| Formula | Symmetry | Case | Functional | Remark | Result |
|---|---|---|---|---|---|
| SrNiSeO6 | P312 | - | MS1 | - | E_f -1.45 eV/atom |
| Mo-Mn-Co compound MoMnCo6 | P-6m2 | - | r²SCAN+rVV10 | doubtful: it includes the strain energy of another functional's geometry | E_f 0.15 eV/atom |
| SrPb4Se4S | Immm | - | HSE06 | - | computed direct band gap 1.410 eV |
| Ce2Ag2O2TeS | Imma | - | PBEsol | - | E_f -1.84 eV/atom |
| Zr-Nb-Mn compound ZrNb2Mn | P4/mmm | - | r²SCAN | - | electronic DOS in a window of about ±0.2 eV centered on the Fermi energy 0.909 states/eV per atom; mean magnitude of the group velocity on the Fermi surface 3.686 10⁵ m/s |
| Mn-Cu compound Mn5Cu | Cmmm | - | MACE-MPA-0 (machine-learned potential) | - | isotropic shear modulus μ (Hill approximation) 57.30 GPa; E_VRH 145.4 GPa; Poisson's ratio (Hill) 0.269; longitudinal acoustic velocity (polycrystalline average) 4.800 km s⁻¹; transverse sound velocity vt of the polycrystalline aggregate 2.700 km s⁻¹; Debye temperature from elastic constants 391.7 K |
| BaCaSnBiO6 | F-43m | at 3 GPa | HSE06 | - | electronic DOS in a window of about ±0.2 eV centered on the Fermi energy 0.093 states/eV per atom |
| Pb2Ti4O9F2 | C2/m | - | PBEsol | - | average volume per atom 12.3 Å³/atom |
| Sc-Ni-Hg compound Sc3Ni2Hg | P4/mmm | - | r²SCAN | - | electronic DOS in a window of about ±0.2 eV centered on the Fermi energy 0.640 states/eV per atom |
| Ti2AlC MAX phase | P63/mmc | - | r²SCAN | - | E_f -0.83 eV/atom |
| HfZrSi4C6 | Cm | +2% biaxial strain in the (001) plane | QSGW | - | computed direct band gap 1.293 eV |
| BeCd2SSe2 | Imm2 | on the lattice of BeZn2SSe2 | PBEsol | - | average distance from each atom to its closest neighbor 2.275 angstrom; mean Cd-site bond distance (CN = 4) 2.454 angstrom |